DFT results

Formula	System	Theory	Remark	Result
amorphous Si3N4 functionalized with fluorine at 4.3 atoms/nm² and NH at 4.3 groups/nm²	reaction Ru(dmbd)(CO)3 → Ru(dmbd)(CO)2* + CO (Ru(dmbd)(CO)3 = tricarbonyl(2,3-dimethylbutadiene)ruthenium), simulation cell cross-section 1.16 nm²	optB88-vdW//r2SCAN+rVV10	r2SCAN+rVV10 missed its lab check on barriers; a higher saddle may lie on the way; an unconfirmed saddle; its edge-sharing tetrahedra may be unusually reactive; one patch of a glass that a learned potential made; the slab has a lower form	surface reaction barrier starting from the adsorbed state 1.71 eV; apparent activation energy relative to the separated reactants 0.75 eV
dimerized Si(100)-(2×1) slab bearing one NH2 per dimer along one side of the row and one H per dimer along the other	reaction N-H* + Hf(MeCp)2Me(OMe) → N-Hf(MeCp)2(OMe)* + CH4 (Hf(MeCp)2Me(OMe) = methoxo(methyl)bis(methylcyclopentadienyl)hafnium), 1.18 nm² periodic slab, gas held at 10 Pa	transition-state theory on r2SCAN+rVV10	not checked against measurements	log10(ν_des / s⁻¹) of the gaseous product at 250 °C 12.8; log10(k_des/s⁻¹) of the gaseous product at 250 °C 13.0
amine-functionalized monoclinic HfO2(001) bearing 3.8 bridging NH2 and 3.8 bridging OH groups per square nanometer	reaction MoO2Cl2 → MoO2Cl(H)* + Cl* (addition of the surface's O-H to its oxo ligand, with what it took from the surface in brackets, in which further bonds part too), 1.06 nm² periodic slab, gas held at 10 Pa	transition-state theory on ωB97M-V//r2SCAN+rVV10	r2SCAN+rVV10 missed its lab check on sticking probabilities; a lower path may exist; the saddle may be that of another motion; the slab has a lower form; with estimated vibrations	lg(k/s⁻¹) for the reaction starting from the adsorbed state, 250 °C 0.3
model ruthenium native oxide, disordered RuO2 on Ru(0001), OH density 3.8 per nm²	tricarbonyl(1,3-cyclohexadiene)ruthenium adsorbed, simulation cell cross-section 1.57 nm²	transition-state theory on rev-vdW-DF2//r2SCAN+rVV10	not checked against measurements; a lower, reacted state exists; its electronic state is in doubt; one patch of a glass that a learned potential made	k_B T² d ln k_des/dT for molecular desorption at 250 °C 0.69 eV; base-10 logarithm of the rate constant for desorption of the intact molecule in s⁻¹ at 150 °C 9.6; base-10 logarithm of the rate constant for desorption of the intact molecule in s⁻¹ at 250 °C 11.2; base-10 logarithm of the rate constant for desorption of the intact molecule in s⁻¹ at 350 °C 12.3; base-10 logarithm of the rate constant for desorption of the intact molecule in s⁻¹ at 450 °C 13.0
bare (111) face of copper	reaction [C4H9S]* + AlEt3 → Et* + [C4H9S]AlEt2 (AlEt3 = triethylaluminium) at a full inhibitor layer of butanethiol (bound by BuSH → C4H9S* + ½ H2; 6.1 per nm²), simulation cell cross-section 1.48 nm²	rev-vdW-DF2//r2SCAN+rVV10	not checked against measurements; a surface atom is drawn up, over an unknown barrier	ΔE_rxn (separated reactants → adsorbed products) 1.20 eV; energy of the separated products relative to the separated reactants 1.78 eV
amorphous SiO2 with 4.1 OH/nm²	reaction O-H* + Ru(tmm)(CO)3 → O-Ru(CO)3(tmm·H)* (Ru(tmm)(CO)3 = tricarbonyl(trimethylenemethane)ruthenium) at a full inhibitor layer of benzoic acid (bound by PhCOOH + OH* → C7H5O2* + H2O; 3.4 per nm²), less one molecule per cell,, 1.45 nm² periodic slab, gas held at 10 Pa	transition-state theory on r2SCAN+rVV10	not checked against measurements; one patch of a glass that a learned potential made; the slab has a lower form; with estimated vibrations	log10 A (s⁻¹), reaction from the adsorbed state, 250 °C 11.9; lg(k/s⁻¹) for the reaction starting from the adsorbed state, 250 °C -6.3
bare (100) face of TiN	MoCl5 adsorbed on a full inhibitor layer of phenol (bound by phenol → C6H5O* + ½ H2; 5.6 per nm²), less one molecule per cell,, simulation cell cross-section 1.78 nm²	transition-state theory on rev-vdW-DF2//r2SCAN+rVV10	not checked against measurements; each molecule is taken to wait as the bound ion; its electronic state is in doubt; the adsorbed precursor has a lower state, perhaps behind a barrier; the adsorbed precursor is ionized, so this holds only at about one per cell; with estimated vibrations	k_B T² d ln k_des/dT for molecular desorption at 400 °C 1.50 eV; base-10 logarithm of the rate constant for desorption of the intact molecule in s⁻¹ at 250 °C 2.4; base-10 logarithm of the rate constant for desorption of the intact molecule in s⁻¹ at 400 °C 5.6; base-10 logarithm of the rate constant for desorption of the intact molecule in s⁻¹ at 550 °C 7.6
bare W(110)	reaction MoCl5 → MoCl4* + Cl* at a full inhibitor layer of pinacolborane (bound by HBpin → BC6H12O2* + ½ H2; 2.7 per nm²), 1.48 nm² cell, gas at 10 Pa	transition-state theory on rev-vdW-DF2//r2SCAN+rVV10	not checked against measurements; each molecule is taken to wait as the bound ion; from a constrained structure, not a true saddle; its electronic state is in doubt; the adsorbed precursor is ionized, so this holds only at about one per cell; the inhibitors move aside, over an unknown barrier; the rate leaves out the wait in a deeper state, so may be far too fast; the top may be a constrained point on the way into the layer; with estimated vibrations	Arrhenius activation energy for reaction from the adsorbed state (400 °C) 1.31 eV; lg(k/s⁻¹) for the reaction starting from the adsorbed state, 400 °C 2.3
distorted cubic TaN(100), bare	reaction Mo(cht)(CO)3 → C10H7MoO3* + H* (by C-H scission, on the surface's metal atoms; Mo(cht)(CO)3 = tricarbonyl(cycloheptatriene)molybdenum), 1.54 nm² periodic slab, gas held at 10 Pa	transition-state theory on optB88-vdW//r2SCAN+rVV10	r2SCAN+rVV10 missed its lab check on sticking probabilities; a structure isn't fully relaxed; assumes that the H is carried off; its electronic state is in doubt; the adsorbed molecule has a nearly broken bond; the ideal slab's distortion is peculiar to this cell	log10 of the site-normalized net reaction rate in s⁻¹ at 150 °C, with competing channels neglected 3.1; log10 of the site-normalized net reaction rate in s⁻¹ at 250 °C, with competing channels neglected 4.1; log10 of the site-normalized net reaction rate in s⁻¹ at 350 °C, with competing channels neglected 4.1; log10 of the site-normalized net reaction rate in s⁻¹ at 450 °C, with competing channels neglected 4.1
clean (001) surface of C54-type TiSi2	reaction MoCl5 → MoCl4* + Cl* at a full inhibitor layer of bis(dimethylamino)dimethylsilane (bound by SiMe2(NMe2)2 → SiC4H12N* + C2H6N*; 1.3 per nm²), 1.57 nm² periodic slab, gas held at 10 Pa	transition-state theory on r2SCAN+rVV10	not checked against measurements; from a constrained structure, not a true saddle; other bonds change too; the inhibitors move aside, over an unknown barrier; the slab has a lower form; with estimated vibrations	log10 of the backward rate constant (s⁻¹) at 400 °C 11.1
bare (0001) face of ruthenium	reaction Hf(NMe2)4 → C8H23HfN4* + H* (by C-H scission; Hf(NMe2)4 = tetrakis(dimethylamido)hafnium) at a full inhibitor layer of (diethylamino)trimethylsilane (bound by SiMe3(NEt2) → SiC7H18N* + ½ H2; 1.9 per nm²), less one molecule per cell,, simulation cell cross-section 1.57 nm²	optB88-vdW//r2SCAN+rVV10	not checked against measurements	ΔE_rxn (separated reactants → adsorbed products) -3.40 eV
bare (111) face of rhodium	tricarbonyl(trimethylenemethane)ruthenium adsorbed on a full inhibitor layer of (dimethylamino)trimethylsilane (bound by SiMe3(NMe2) → SiC5H14N* + ½ H2; 2.0 per nm²), less one molecule per cell,, simulation cell cross-section 0.99 nm²	transition-state theory on r2SCAN+rVV10	not checked against measurements; crowded by its periodic images; r2SCAN+rVV10's magnetism here may be an artefact; the inhibitors move aside, over an unknown barrier; with estimated vibrations	k_B T² d ln k_des/dT for molecular desorption at 250 °C 3.58 eV; log10 of the attempt frequency for molecular desorption in s⁻¹ at 250 °C 19.3; base-10 logarithm of the rate constant for desorption of the intact molecule in s⁻¹ at 150 °C -23.3; base-10 logarithm of the rate constant for desorption of the intact molecule in s⁻¹ at 250 °C -15.2; base-10 logarithm of the rate constant for desorption of the intact molecule in s⁻¹ at 350 °C -9.6
amorphous TiO2 with 4.1 OH per nm², carrying the product of O-H* + Ru(cymene)(chd) → O-Ru(cymene)(chd·H)*	reaction Ru(cymene)(chd·H)* + H2 → RuH(cymene)* + chd·H2, 1.46 nm² cell, gas at 10 Pa	transition-state theory on HSE06-D3(BJ)//r2SCAN+rVV10	not checked against measurements; a lower path may exist; an approximate top, which may be no true saddle; one patch of a glass that a learned potential made	log10 of the site-normalized net reaction rate in s⁻¹ at 150 °C, with competing channels neglected -8.5; log10 of the site-normalized net reaction rate in s⁻¹ at 250 °C, with competing channels neglected -6.4; log10 of the site-normalized net reaction rate in s⁻¹ at 350 °C, with competing channels neglected -5.0; log10 of the site-normalized net reaction rate in s⁻¹ at 450 °C, with competing channels neglected -3.9
bare Mo(110)	reaction MoF6 → MoF4* + F* + F* at a full inhibitor layer of butanethiol (bound by BuSH → C4H9S* + ½ H2; 5.9 per nm²), 1.54 nm² cell	rev-vdW-DF2//r2SCAN+rVV10	not checked against measurements; the inhibitors move aside, over an unknown barrier	ΔE_rxn (separated reactants → adsorbed products) -1.05 eV
rutile SnO2(110) terminated by 4.7 terminal and 4.7 bridging OH groups per nm²	reaction O-H* + MoCl5 → O-MoCl4* + HCl at a full inhibitor layer of (dimethylamino)trimethylsilane (bound by SiMe3(NMe2) + H* → SiC3H9* + C2H7N; 2.3 per nm²), less one molecule per cell,, 1.29 nm² periodic slab, gas held at 10 Pa	transition-state theory on optB88-vdW//r2SCAN+rVV10	not checked against measurements; sensitive to the slab's thickness; with estimated vibrations	Arrhenius activation energy for reaction from the adsorbed state (400 °C) 0.86 eV; lg(k/s⁻¹) for the reaction starting from the adsorbed state, 400 °C 6.7; log10 of the backward rate constant (s⁻¹) at 400 °C 5.2; log10(k_des/s⁻¹) of the gaseous product at 400 °C 13.0; log10 of the reactive sticking coefficient at 400 °C -0.3
model of the native oxide film on cobalt, wurtzite CoO(0001) with bridging OH at a surface density of 5.7 nm⁻²	reaction C4H9O3P* + H* → C4H10 + O3P* at a full inhibitor layer of butylphosphonic acid (bound by BuPO3H2 → PC4H10O3* + H*; 2.8 per nm²), simulation cell cross-section 1.40 nm²	r2SCAN+rVV10	other bonds change too	Bader charge of the reacting O atom at the transition state -1.21 e; Bader charge of the reacting C atom at the transition state -0.35 e; Bader charge of the reacting P atom at the transition state 3.54 e; Bader charge of the reacting H atom at the transition state 0.27 e
bare NiSi(010), in the setting Pnma, whose b is the shortest axis	reaction [C4H9S]* + MoO2Cl2 → Cl* + [C4H9S]MoO2Cl at a full inhibitor layer of butanethiol (bound by BuSH → C4H9S* + H*; 4.4 per nm²), less one molecule per cell,, 1.13 nm² cell, gas at 10 Pa	transition-state theory on optB88-vdW//r2SCAN+rVV10	not checked against measurements; the reference layer relaxed to a lower form; the slab has a lower form; with estimated vibrations	log10 of the reactive sticking coefficient at 400 °C -1.7
amorphous MoO3, OH coverage 4.1 nm⁻² (native MoOx model)	reaction O-H* + Mo(PhEt)2 → O-Mo(PhEt)(PhEt·H)* (Mo(PhEt)2 = bis(ethylbenzene)molybdenum), simulation cell cross-section 1.46 nm²	r2SCAN+rVV10	one patch of a glass that a learned potential made; other bonds change too	Bader charge of the reacting H atom at the transition state 0.37 e; Bader charge of the reacting Mo atom at the transition state 1.61 e; Bader charge of the reacting C atom at the transition state -0.26 e
bare (111) face of platinum	reaction MoO2Cl2 → MoO2Cl* + Cl* at a full inhibitor layer of acetic acid (bound by AcOH → C2H3O2* + ½ H2; 7.2 per nm²), less one molecule per cell,, 1.67 nm² periodic slab, gas held at 10 Pa	transition-state theory on rev-vdW-DF2//r2SCAN+rVV10	not checked against measurements; an inhibitor lifts off the surface, over an unknown barrier; from a constrained structure, not a true saddle; includes a rearrangement of the surface; the inhibitors move aside, over an unknown barrier; the top may be a constrained point on the way into the layer; with estimated vibrations	Arrhenius activation energy for reaction from the adsorbed state (400 °C) 0.31 eV; lg(k/s⁻¹) for the reaction starting from the adsorbed state, 400 °C 10.3; log10 of the backward rate constant (s⁻¹) at 400 °C 10.7; log10 of the site-normalised forward rate (s⁻¹) at 400 °C, reverse step neglected 1.4
H-passivated Ge(100)-2×1 with each dimer atom bonded to one H	reaction Mo(CO)6 → Mo(CO)5* + CO, simulation cell cross-section 1.28 nm²	rev-vdW-DF2//r2SCAN+rVV10	r2SCAN+rVV10 missed its lab check on barriers	surface reaction barrier starting from the adsorbed state 1.34 eV; apparent activation energy relative to the separated reactants 0.99 eV
hydroxylated m-ZrO2(-111) surface (bridging OH density 4.5 nm⁻²) with the adsorbed O-MoOF3* formed by O-H* + MoOF4 → O-MoOF3* + HF	reaction MoOF3* + H2 → MoHF3(OH)*, simulation cell cross-section 1.33 nm²	optB88-vdW//r2SCAN+rVV10	not checked against measurements	apparent activation energy relative to the separated reactants 1.40 eV; ΔE_rxn (separated reactants → adsorbed products) 0.26 eV
Co(0001), with a full layer of H in fcc hollows versus amorphous SiO2 with 4.1 OH per nm²	initial uptake of tricarbonyl(trimethylenemethane)ruthenium with no inhibitor, precursor at 10 Pa	transition-state theory on optB88-vdW//r2SCAN+rVV10 (no better than guessing on published processes)	r2SCAN+rVV10 missed its lab check on sticking probabilities; first steps on ideal surfaces, not a film's selectivity; one patch of a glass that a learned potential made; the reference surface relaxed to a lower form; the slab has a lower form; this approach missed its lab check on selectivity; uptake on H-covered Co may be too low	uptake-rate ratio, H-covered Co over SiO2, as log10, at 150 °C -20.1
bare (111) face of iridium	reaction Ru(EtCp)2 → Ru(EtCp)* + EtCp* (Ru(EtCp)2 = bis(ethylcyclopentadienyl)ruthenium) at a full inhibitor layer of aniline (bound by aniline → aniline*; 1.3 per nm²), 1.59 nm² periodic slab, gas held at 10 Pa	transition-state theory on optB88-vdW//r2SCAN+rVV10	not checked against measurements; from a constrained structure, not a true saddle; the top may be a constrained point on the way into the layer; with estimated vibrations	Arrhenius activation energy for reaction from the adsorbed state (250 °C) 0.71 eV; lg(k/s⁻¹) for the reaction starting from the adsorbed state, 250 °C 5.9; log10 of the backward rate constant (s⁻¹) at 250 °C 0.9; log10 of the site-normalised forward rate (s⁻¹) at 250 °C, reverse step neglected 3.8
half-monolayer threefold-hollow O on W(110) in a 2×1 arrangement versus amorphous SiO2 with 4.1 surface OH per nm²	initial uptake of bis(cyclopentadienyl)ruthenium with no inhibitor, precursor pressure at the surface 10 Pa	transition-state theory on optB88-vdW//r2SCAN+rVV10 (no better than guessing on published processes)	r2SCAN+rVV10 missed its lab check on sticking probabilities; first steps on ideal surfaces, not a film's selectivity; one patch of a glass that a learned potential made; the slab has a lower form; this approach missed its lab check on selectivity; uptake on O-covered W may be too high	uptake-rate ratio, O-covered W over SiO2, as log10, at 250 °C 8.0; uptake-rate ratio, O-covered W over SiO2, as log10, at 350 °C 6.0